Simulation summary

We ran r2SCAN on an In atom (bonded to 4 O; to 5 O without the defect; 2.59 Å from the defect) at an O vacancy holding two H (charge +2; as one H on metal and a hydroxyl; the missing O was bonded to 3 In and 1 Ga; nearest metals Ga at 1.9 Å, In at 2.3 Å, In at 2.4 Å, In at 2.6 Å and In at 3.5 Å) in amorphous InGaZnO4 of low density (5.53 g/cm³) (remark: such values missed their lab check, which had only other elements; a learned potential made the glass; includes a lasting rearrangement of the glass) and found that its C_Q(¹¹⁵In) is -243 MHz and its asymmetry parameter η of the electric field gradient tensor is 0.51.
When an In atom (bonded to 6 O at 2.12 to 2.41 Å) in a-InGaZnO (In:Ga:Zn = 2:1:1) (melt-quench model no. 4, without defects) is calculated with LAK on r2SCAN geometries (remark: such values missed their lab check, which had only other elements; a learned potential made the glass; the sign means little, as η is near 1), the C_Q(¹¹⁵In) is 132 MHz.
We ran LAK on r2SCAN geometries on an In atom (bonded to 6 O at 2.06 to 2.43 Å) in a-InGaZnO (In:Ga:Zn = 10:1:1) (melt-quench model no. 1, without defects) (remark: such values missed their lab check, which had only other elements; a learned potential made the glass) and found that its C_Q(¹¹⁵In) is -192 MHz.
We ran LAK on r2SCAN geometries on an In atom (bonded to 5 O at 2.05 to 2.30 Å) in In₂O₃ in the amorphous state (melt-quench model no. 3, without defects) (remark: such values missed their lab check, which had only other elements; a learned potential made the glass) and found that its C_Q(¹¹⁵In) is -252 MHz.
When an In atom (bonded to 6 O; 2.81 Å from the defect) at interstitial H (charge +1; as a hydroxyl; nearest metals Zn at 2.4 Å, Zn at 2.4 Å, In at 2.7 Å, In at 2.8 Å and In at 2.8 Å) in a-InGaZnO (In:Ga:Zn = 2:1:3) is calculated with HSE06 on r2SCAN geometries (remark: such values missed their lab check, which had only other elements; a learned potential made the glass), the C_Q(¹¹⁵In) is -366 MHz.